Computed values

According to vdW-DF-cx, the neutral V_Sc defect (site 2 of 2) in ScGeSbTe4 (Cm, #8) (42-site supercell, all Δμ = 0 relative to the elemental phases) (remark: doubtful: it includes the strain energy of another functional's geometry) has an E_form of 4.0 eV.
According to LDA, wurtzite LiBr(10-10) surface (14.3 Å slab) has an ionization potential (IP) of 7.5 eV.
At the HSE06 level, Hf7Nb12Mo2W7C21 (P1) (middle pair) (remark: doubtful: it includes the strain energy of another functional's geometry) shows an energy change ΔE on forming the pair from isolated defects of 1.020 eV.
At the HSE06 level, the Pt_Co defect (site 1 of 2) in orthorhombic Co2Si (substitution level 1/16) (remark: doubtful: it includes the strain energy of another functional's geometry) shows a substitution energy of -1.1 eV.